DFT results

With HSE06, we obtain for interstitial Mg in 3C-SiC (F-43m) a distance from the Mg atom to its nearest neighbour, C (charge +2) of 1.94 Å.
With HSE06, we obtain for Mg on C's site in C (Fd-3m) a distance from the Mg atom to its nearest neighbour, C (charge -2) of 1.82 Å and a displacement of the Mg atom from the lattice site (charge -2) of 0.01 Å.